Simulation summary

At the DFT (PBE) level, N2NbTa [P-3m1] (P-3m1 order with 12% unlike pairs) (remark: doubtful: it includes the strain energy of another functional's geometry) shows a ΔE relative to the P-3m1 ordered structure (25% unlike pairs) of 1.455 meV atom⁻¹.
At the DFT (PBE) level, Pt2SSe3 [P-3m1] (P-3m1 order with 12% unlike pairs) (remark: doubtful: it includes the strain energy of another functional's geometry) shows a ΔE relative to the P-3m1 ordered structure (25% unlike pairs) of -0.617 meV atom⁻¹.
According to rev-vdW-DF2, PtSSe [P-3m1] (P-3m1 order with 12% unlike pairs) (remark: doubtful: it includes the strain energy of another functional's geometry) has a ΔE relative to the P-3m1 ordered structure (25% unlike pairs) of -4.827 meV atom⁻¹.